{"formula": "W2Gd2O9", "sg": "#2", "xc": "r2SCAN", "mean on site force constant (Gd) [N/m]": 173, "mean on site force constant (W) [N/m]": 817, "mean on site force constant (O) [N/m]": 249}
{"formula": "thallium(I) arsenate (Tl3AsO4)", "sg": "#173", "xc": "r2SCAN", "mean on site force constant (Tl) [N/m]": 52, "mean on site force constant (As) [N/m]": 740, "mean on site force constant (O) [N/m]": 214}
{"formula": "Nb2SrBa3O9", "sg": "#176", "xc": "r2SCAN", "mean on site force constant (Ba) [N/m]": 89, "mean on site force constant (Sr) [N/m]": 154, "mean on site force constant (Nb) [N/m]": 531, "mean on site force constant (O) [N/m]": 172}
{"formula": "SnLi2S3", "sg": "#15", "xc": "r2SCAN", "mean on site force constant (Li) [N/m]": 22, "mean on site force constant (Sn) [N/m]": 182, "mean on site force constant (S) [N/m]": 103}
{"formula": "RhGeTe3", "sg": "#148", "xc": "r2SCAN+rVV10", "mean on site force constant (Rh) [N/m]": 190, "mean on site force constant (Ge) [N/m]": 181, "mean on site force constant (Te) [N/m]": 126}
{"formula": "calcium carbide-III", "sg": "#12", "xc": "r2SCAN", "mean on site force constant (Ca) [N/m]": 97, "mean on site force constant (C) [N/m]": 480}
{"formula": "NiCu3", "sg": "Pm-3m", "xc": "r2SCAN", "mean on site force constant (Ni) [N/m]": 137, "mean on site force constant (Cu) [N/m]": 135}
{"formula": "HgMg3O4", "sg": "#31", "xc": "r2SCAN", "mean on site force constant (Mg) [N/m]": 207, "mean on site force constant (Hg) [N/m]": 110, "mean on site force constant (O) [N/m]": 188}